Computed values

orthorhombic bromine trifluoride [P212121] by r2SCAN+rVV10 → density 3.53 g/cm³, cohesive energy 1.98 eV/atom
GaAlF6 [R-3] by r2SCAN+rVV10 → density 4.07 g/cm³, cohesive energy 4.93 eV/atom